Computed values

1. ordered Al0.5Ga0.5Sb (P-4m2): revPBE+D3(BJ) mixing enthalpy with respect to F-43m GaSb and F-43m AlSb 2.607 meV atom⁻¹